Calculated properties

Task: estimate the r2SCAN+D3(BJ)+SOC result for the (010) monoclinic Ge2Si5C surface [Cm] (slab thickness = 9.2 Å).
Answer: ionization potential (IP) 4.88 eV